Simulation summary

We ran transition-state theory on optB88-vdW//r2SCAN+rVV10 on the reaction C2H2N3* + H2 → triazole + H* at a full inhibitor layer of 1,2,4-triazole (bound by triazole → C2H2N3* + ½ H2; 5.6 per nm²) on bare TiN(100) (1.78 nm² cell, gas at 10 Pa) (remark: r2SCAN+rVV10 missed its lab check on layers' densities and losses; a higher saddle may lie on the way; the loss may only thin the layer; the top comes before the co-reactant splits) and found that its log10 of the net rate per site in s⁻¹, ignoring competing reactions (150 °C) is -16.5, its log10 of the net rate per site in s⁻¹, ignoring competing reactions (250 °C) is -11.8, its log10 of the net rate per site in s⁻¹, ignoring competing reactions (350 °C) is -8.7 and its log10 of the net rate per site in s⁻¹, ignoring competing reactions (450 °C) is -6.4.
When the reaction MoCl5 → MoCl4* + Cl* at a full inhibitor layer of butanal (bound by butanal → C4H7O* + ½ H2; 4.0 per nm²), less one molecule per cell, on bare tungsten(110) (1.48 nm² slab cell, gas phase at 10 Pa) is calculated with transition-state theory on r2SCAN+rVV10 (remark: not checked against measurements; other bonds change too; the inhibitors move aside, over an unknown barrier; the product can fall back, so it assumes a further step that takes 1 s; with estimated vibrations), the log10 of the net rate per site in s⁻¹, ignoring competing reactions (250 °C) is -7.2, the log10 of the net rate per site in s⁻¹, ignoring competing reactions (400 °C) is -5.4 and the log10 of the net rate per site in s⁻¹, ignoring competing reactions (550 °C) is -4.2.
We ran transition-state theory on optB88-vdW//r2SCAN+rVV10 on the reaction O-H* + Y(MeCp)3 → O-Y(MeCp)2* + MeCpH (Y(MeCp)3 = tris(methylcyclopentadienyl)yttrium) on amorphous HfO2 with 6.7 OH/nm² (1.19 nm² slab cell, gas phase at 10 Pa) (remark: r2SCAN+rVV10 missed its lab check on sticking probabilities; a lower path may exist; crowded by its periodic images; one patch of a glass that a learned potential made) and found that its log10 of the net rate per site in s⁻¹, ignoring competing reactions (150 °C) is 4.2, its log10 of the net rate per site in s⁻¹, ignoring competing reactions (250 °C) is 4.1, its log10 of the net rate per site in s⁻¹, ignoring competing reactions (350 °C) is 4.1 and its log10 of the net rate per site in s⁻¹, ignoring competing reactions (450 °C) is 4.0.
We ran transition-state theory on optB88-vdW//r2SCAN+rVV10 on the reaction C2H5S* → C2H5* + S* at a full inhibitor layer of ethanethiol (bound by EtSH → C2H5S* + ½ H2; 6.1 per nm²) on bare copper(111) (slab cell with a surface area of 1.48 nm²) (remark: r2SCAN+rVV10 missed its lab check on layers' densities and losses; a higher saddle may lie on the way; a lower path may exist; a surface atom is also pulled from its site; the product can fall back, so it assumes a further step that takes 1 s; the products may lie far above their lowest places; with estimated vibrations) and found that its log10 of the net rate per site in s⁻¹, ignoring competing reactions (150 °C) is -4.4, its log10 of the net rate per site in s⁻¹, ignoring competing reactions (250 °C) is -3.6, its log10 of the net rate per site in s⁻¹, ignoring competing reactions (350 °C) is -3.1 and its log10 of the net rate per site in s⁻¹, ignoring competing reactions (450 °C) is -2.7.
We ran transition-state theory on ωB97M-V//r2SCAN+rVV10 on the reaction Mo(CO)6 → MoC6O6(NH2)* (in which the surface's Si-N bond parts, with what it took from the surface in brackets) on α-cristobalite SiO2(101) with 4.9 NH2 per nm² (1.63 nm² cell, gas at 10 Pa) (remark: r2SCAN+rVV10 missed its lab check on sticking probabilities; the product can fall back, so it assumes a further step that takes 1 s; the slab has a lower form; the surface is metastable, as it has a lower form; with estimated vibrations) and found that its log10 of the net rate per site in s⁻¹, ignoring competing reactions (150 °C) is -15.6, its log10 of the net rate per site in s⁻¹, ignoring competing reactions (250 °C) is -12.6, its log10 of the net rate per site in s⁻¹, ignoring competing reactions (350 °C) is -11.7 and its log10 of the net rate per site in s⁻¹, ignoring competing reactions (450 °C) is -11.9.
When the reaction MoOCl4 → MoOCl3* + Cl* on bare ruthenium(10-10) (0.92 nm² slab cell, gas phase at 10 Pa) is calculated with transition-state theory on optB88-vdW//r2SCAN+rVV10 (remark: r2SCAN+rVV10 missed its lab check on sticking probabilities; a bond of the adsorbed molecule is much longer than in the gas; its electronic state is in doubt; other bonds change too; r2SCAN+rVV10's magnetism here may be an artefact), the log10 of the net rate per site in s⁻¹, ignoring competing reactions (150 °C) is 4.2, the log10 of the net rate per site in s⁻¹, ignoring competing reactions (250 °C) is 4.2, the log10 of the net rate per site in s⁻¹, ignoring competing reactions (350 °C) is 4.1 and the log10 of the net rate per site in s⁻¹, ignoring competing reactions (450 °C) is 4.1.